Computed values

DFT (PBEsol) run on AlNbZrC [P6₃mc] finished: formation energy per atom = -0.7 eV/atom